First-principles data

According to SCAN, Be6CdHgTe8 [F-43m, #216] has a volume of 25 Å³ per atom.
According to GGA-PBEsol, Sc2Ir2Al [Immm, #71] has a bulk modulus of 154 GPa.
According to r2SCAN meta-GGA, SnInO4 [I-4m2, #119] (ε_biax = -1.2% in the (110) plane) has a volume of 14 Å³ per atom.
According to r2SCAN meta-GGA, Ba2HfNbO6 [Fm-3m, #225] (ε_biax = +3% in the (111) plane) has a calculated band gap of 0.0 eV.
At the r2SCAN meta-GGA level, Cs2LiYI6 [Fm-3m, #225] shows a calculated smallest direct gap of 3.445 eV.
At the LAK level, Hf3Ir [Pm-3n, #223] shows an energy of formation of -0.5 eV per atom.
According to HSE06 hybrid DFT, Nb3MoAl2B2 [P3m1, #156] has a calculated band gap of 0.0 eV.
According to LDA (VWN), BeCdGeO4 [I-4, #82] has a calculated band gap of 2.4 eV.
At the r2SCAN meta-GGA level, AgIn [P4mm, #99] (initial space group P4mm) (remark: doubtful) shows a density of states within about 0.2 eV of the Fermi level of 0.376 states/eV per atom.
According to r²SCAN-L, Co2Ni2AgAl5 [P2/m, #10] (at a pressure of 4 GPa) has a density of states within about 0.2 eV of the Fermi level of 0.490 states/eV per atom.
According to HLE17, Au7Co [Fm-3m, #225] (lattice parameters set to Ir7Co values) has a density of states within about 0.2 eV of the Fermi level of 0.947 states/eV per atom, a spin polarisation near the Fermi level of -72.48 % and a largest spin moment on one atom of 1.595 μB.
At the r2SCAN meta-GGA level, Ca4Sb2S [I-42d, #122] (ε_biax = +1% in the (001) plane, all other strains zero) shows an energy relative to the unstrained cell of 1.758 meV/atom and a mean in-plane stress, positive in tension of 1.039 GPa.
At the r2SCAN meta-GGA level, Hf2CoIn [P4/mmm, #123] shows a density of 11.78 g/cm³, a mean distance to the nearest neighbour of 2.827 Å, a lattice constant a of 3.112 Å, a lattice constant c of 7.728 Å and a mean distance from the Co site to its 8 nearest neighbours of 2.733 Å.
At the r2SCAN meta-GGA level, M-fergusonite LuNbO4 shows a hole mass (harmonic mean over directions) of 1.833 m_e.
At the rVV10 level, C6H7NS3 [P21/m, #11] shows a lowest optical phonon at the zone centre (negative if imaginary) of -45.13 cm⁻¹.
At the GGA-PBEsol level, LaRu3B2 [P6/mmm, #191] shows an energy of formation of -0.4 eV per atom.